DFT results

r2SCAN+rVV10 run on tetragonal α-cristobalite SiO₂(101) slab covered by 2.4 OSi(CH3)3 and 2.4 OH per nm², etch step (*O)Si(CH3)3 + H2O(g) → *OH + Si(CH3)3(OH)(g) (H2O breaking the last Si-O back bond), surface unit cell of 1.63 nm² finished: Si-O distance at the transition state (a bond that the reaction forms) = 1.82 Å, O-H distance at the transition state (a bond that the reaction forms) = 2.05 Å, O-H distance at the transition state (a bond that the reaction breaks) = 0.98 Å, Si-O distance at the transition state (a bond that the reaction breaks) = 2.21 Å, lower bound on the transition state's imaginary frequency = 117 cm-1